Crystal & System & Method & Remark & ΔE vs. polar Pca21 film [meV per formula unit] \\
\hline
polar orthorhombic (Pca21) ZrO2 with Ba on 3.12% of the cation sites and compensating vacancies on 1.56% of the O sites & clamped to the polar phase's (001) plane at 0% biaxial strain, in its own lowest orientation, one quasi-random Zr31BaO63 cell & LDA & not checked against measurements & 0.0 \\
Pbcn-phase Hf$_{0.5}$Zr$_{0.5}$O$_2$ with Sc substituting 6.25% of the cations, compensated by O vacancies at 1.56% of O sites & clamped to the polar phase's (001) plane at -3% biaxial strain, in its own lowest orientation, one quasi-random Hf15Zr15Sc2O63 cell & r²SCAN & not checked against measurements & 4.3 \\
monoclinic P21/c HfO$_2$ with 3.12% cation-site Sr doping and 1.56% of O sites vacant for charge compensation & clamped to the polar phase's (111) plane at -2% biaxial strain, in its own lowest orientation, one quasi-random Hf31SrO63 cell & HSE06 on r2SCAN+rVV10 geometries & not checked against measurements; the monoclinic phase is strongly distorted & -12.8 \\
tetragonal HfO$_2$ (P42/nmc) & clamped to the polar phase's (011) plane at -1% biaxial strain, in its own lowest orientation & r²SCAN & the same calculation in r2SCAN+rVV10 missed its lab check; the tetragonal cell is distorted, and is tetragonal only on average & 61.7 \\
HfO$_2$:Ca (Pca2₁, 3.12% cation-site substitution, 1.56% of O sites vacant for charge balance) & clamped to the polar phase's (111) plane at +2% biaxial strain, in its own lowest orientation, one quasi-random Hf31CaO63 cell & r²SCAN & not checked against measurements & 0.0 \\
HfO$_2$:Ba (Pca2₁, 3.12% cation-site substitution, 1.56% of O sites vacant for charge balance) & clamped to the polar phase's (001) plane at -1% biaxial strain, in its own lowest orientation, one quasi-random Hf31BaO63 cell & GGA-PBEsol & not checked against measurements & 0.0 \\
P42/nmc-phase HfO$_2$ whose cation sites are 6.25% Al and whose O sites are 1.56% vacant, the vacancies compensating the dopant & clamped to the polar phase's (001) plane at -1% biaxial strain, in its own lowest orientation, one quasi-random Hf30Al2O63 cell & HSE06 on r2SCAN+rVV10 geometries & the same calculation in r2SCAN+rVV10 missed its lab check; the tetragonal cell is distorted, and is tetragonal only on average & 21.1 \\
antipolar orthorhombic (Pbca) HfO$_2$ doped with 6.25 cat.% Ce & clamped to the polar phase's (111) plane at -3% biaxial strain, in its own lowest orientation, one quasi-random Hf30Ce2O64 cell & r²SCAN & not checked against measurements & -13.5 \\
polar orthorhombic (Pca21) Hf$_{0.5}$Zr$_{0.5}$O$_2$ with Ti on 6.25% of the cation sites & clamped to the polar phase's (001) plane at -3% biaxial strain, in its own lowest orientation, one quasi-random Hf15Zr15Ti2O64 cell & GGA-PBEsol & not checked against measurements & -59.1 \\
orthorhombic antipolar ZrO$_2$ (space group No. 61, Pbca) containing calcium on 3.12% of its cation sites and charge-balancing oxygen vacancies on 1.56% of its O sites & clamped to the polar phase's (111) plane at -2% biaxial strain, in its own lowest orientation, one quasi-random Zr31CaO63 cell & r²SCAN & not checked against measurements & -15.8 \\
polar orthorhombic (Pca21) HfO$_2$ with Si on 6.25% of the cation sites & clamped to the polar phase's (111) plane at -1% biaxial strain, in its own lowest orientation, one quasi-random Hf30Si2O64 cell & r²SCAN & not checked against measurements & 0.0 \\
antipolar orthorhombic (Pbca) ZrO2 with Sr on 3.12% of the cation sites and compensating vacancies on 1.56% of the O sites & clamped to the polar phase's (001) plane at -1% biaxial strain, in its own lowest orientation, one quasi-random Zr31SrO63 cell & HSE06 on r2SCAN+rVV10 geometries & not checked against measurements & -13.2 \\